PBE gives Hf3Ta2Ir3 (space group P63/mcm, No. 193) a net magnetization of 0.00 μ_B/atom.
r2SCAN+rVV10 gives chalcopyrite ZnSiSb2 a calculated band gap of 0.83 eV.